DFT results

At the DFT-LDA level, a (10-11) slab of Fe4 Ni1 (R-3m) (film thickness 8.4 Å) (remark: doubtful: it includes the strain energy of another functional's geometry) shows a surface energy γ of 3.1 J m⁻².
According to OFR2, Cd incorporated on the Zn sublattice in Mg5 Zn1 (Pmmm) (1-in-12 replacement) has a D(E) averaged from about 0.4 eV below to about 0.4 eV above E_F of 0.389 states/eV per atom.